{"compound": "Pd3Pb2Te2", "space_group": "Pmmn, orthorhombic", "method": "r2SCAN", "magnetic moment [μB/atom]": 0.00}
{"compound": "FeSi3", "space_group": "P21/m, monoclinic", "method": "r2SCAN", "mass per unit volume [g cm⁻³]": 4.27, "decomposition energy (negative if stable) [meV atom⁻¹]": 127, "E_coh per atom [eV per atom]": 4.75, "Fermi-level density of states [per eV per atom]": 0.13}
{"compound": "Ag2MgSiSe4", "space_group": "I-42m", "method": "phonons at Γ and the response to a field (r²SCAN)", "zero-frequency dielectric constant ε(0) given to AMSET": 8.6, "effective PO phonon energy ħω_PO [meV]": 30}
{"compound": "ordered In0.5Al0.5P", "space_group": "P-4m2, tetragonal", "method": "Boltzmann equation in the hybrid HSE06", "coherence fraction κ_C/κ_L at room temperature (HSE06, BTE) [%]": 0.15, "κ_L,max/κ_L,min at room temperature (HSE06, BTE)": 1.45, "κ_L along the lowest-κ direction at room temperature (HSE06, BTE) [W/(m K)]": 30.33, "HSE06-BTE average phonon linewidth normalized by frequency at room temperature [%]": 0.54, "directionally averaged HSE06 κ_L at room temperature [W/(m K)]": 39.5}
{"compound": "BiSc3Te2", "space_group": "Immm, orthorhombic", "method": "linear response in r²SCAN", "EPC constant λ calculated with r2SCAN": 0.46}
{"compound": "Bi3SbSe6", "space_group": "P21/m, monoclinic", "method": "HSE06", "calculated minimum direct band gap [eV]": 1.22}
{"compound": "Ac3Zn2Si4(112)", "space_group": "C2/m, monoclinic", "method": "r²SCAN+rVV10", "surface formation energy [J/m2]": 1.14}
{"compound": "MgHg4Se5", "space_group": "I-4m2", "method": "r²SCAN+rVV10", "modulus of elasticity in shear [GPa]": 13, "Young's modulus [GPa]": 36}
{"compound": "SrRuO4", "space_group": "I41/a", "method": "Boltzmann equation in r²SCAN", "remark": "without scattering by spins", "max/min LTC anisotropy at room temperature (DFT-r2SCAN + BTE)": 1.15, "κ_lat along the lowest-conductivity axis (T = 300 K, BTE, r²SCAN) [W/(m K)]": 1.64, "Tr(κ_L)/3 (r2SCAN, T = 300 K) [W/(m K)]": 1.81}
{"compound": "B2 LuAu", "space_group": "Pm-3m", "method": "r2SCAN", "incompressibility [GPa]": 107}
{"compound": "In6TeO12", "space_group": "R-3, rhombohedral", "method": "AMSET without the carriers' screening of phonons (r²SCAN's bands fitted to HSE06's, with spin-orbit coupling)", "n-type carrier mobility at 900 K computed with AMSET [cm²/Vs]": 21, "n-type PF_max at 900 K calculated with AMSET [μW/(cm K²)]": 2.5, "thermoelectric power from AMSET for 10¹⁹ electrons/cm³ at 900 K [μV/K]": -243, "peak n-type ZT at 900 K with an assumed lattice thermal conductivity": 0.18, "AMSET-calculated n-type mobility at 900 K along the axis with the second-highest mobility [cm²/Vs]": 21, "polar optical phonon scattering rate of electrons in the pure crystal at 900 K [per ps]": 335.2}
{"compound": "CaNb2O6", "space_group": "Pbcn, orthorhombic", "method": "Boltzmann equation in r²SCAN", "off-diagonal fraction κ_OD/κ_L at room temperature (BTE, r2SCAN) [%]": 14.30, "lattice thermal conductivity anisotropy κ_max/κ_min at room temperature (r2SCAN)": 1.93, "smallest principal value of the lattice thermal conductivity tensor at room temperature calculated with the r²SCAN functional [W/(m K)]": 2.98, "mean relative phonon linewidth at room temperature (r2SCAN) [%]": 2.0, "κ_l,avg (300 K, phonon BTE, r2SCAN) [W/(m K)]": 3.96}
{"compound": "PrAgAl2", "space_group": "R-3m, rhombohedral", "method": "r²SCAN with the coupling to phonons", "Sommerfeld coefficient γ (r2SCAN, SOC-corrected where applicable) [mJ/(mol K²)]": 8.61}
{"compound": "ScTiNi2Sn2", "space_group": "R3m, rhombohedral", "method": "r²SCAN+rVV10", "incompressibility [GPa]": 122}
{"compound": "Ga4SbAs3", "space_group": "P-43m", "method": "Slack's formula on r²SCAN+rVV10's elastic constants", "κ_lat at room temperature from Slack's equation [W/(m K)]": 9.6}
{"compound": "Ti6TlBi", "space_group": "Pm-3", "system": "(111) surface", "method": "r2SCAN", "work function φ [eV]": 3.70}